Calculated properties

amorphous Al₂O₃-doped HfO₂ (3.1 mol% Al₂O₃) | r2SCAN+rVV10 (remark: a learned potential made the glass) | density: 9.232 g/cm³ | Young's modulus of elasticity: 159 GPa | mean coordination of the cations: 6.38 | average bond length d_avg: 2.098 Å | energy of formation: -3.70 eV/atom
a-La₀.₃₉Sc₀.₃₄Hf₀.₂₇O₁.₃₈N₀.₁₇ | r2SCAN+rVV10 (remark: a learned potential made the glass) | density: 6.329 g/cm³ | Young's modulus of elasticity: 104 GPa | mean coordination of the cations: 6.00 | average bond length d_avg: 2.262 Å | energy of formation: -3.49 eV/atom